Calculated properties

At the MACE-MPA-0 (machine-learned potential) level, tetragonal Pb2HfNbO6 in P4/mmm shows a bulk modulus of 165 GPa.